According to r2SCAN+U+rVV10, KCrBrCl2 [P4/mmm] has an enthalpy of formation of -1.59 eV atom⁻¹.